Simulation summary

When a 180° domain wall of (100) orientation in ZrO<sub>2</sub> in its polar orthorhombic Pca2_1 structure (tetragonal arrangement kept, polar layers translated by half a lattice period, biaxial strain +1% across the polar direction) is calculated with r2SCAN+rVV10, the average zirconium bond length within a domain is 2.170 Å, the mean bond length d<sub>av</sub> of Zr in the domain-wall layer is 2.180 Å and the d<sub>mean</sub>(Zr) at the domain-wall-motion transition state is 2.166 Å.

We ran r2SCAN+rVV10 on a 180° domain wall of (010) orientation in Zr<sub>0.982</sub>Si<sub>0.018</sub>O<sub>2</sub> in its polar orthorhombic Pca2_1 structure (tetragonal pattern flipped at the wall, polar layers unshifted, local structure as in the Pbca phase, one random solid-solution snapshot, N = 168 sites) and found that its average zirconium bond length within a domain is 2.160 Å, its average silicon bond length within a domain is 1.792 Å and its mean bond length d<sub>av</sub> of Zr in the domain-wall layer is 2.160 Å.

We ran r2SCAN+rVV10 on baddeleyite-type TiO2 with 5 Zr for Ti in 8 formula units (one SQS supercell relaxed to zero stress, P1 symmetry) (remark: not checked against measurements; the baddeleyite-type cell's phonons weren't tested) and found that its avg. bond distance for Zr is 2.122 Å, its effective coordination number of Zr is 6.6, its avg. bond distance for Ti is 1.961 Å and its effective coordination number of Ti is 5.2.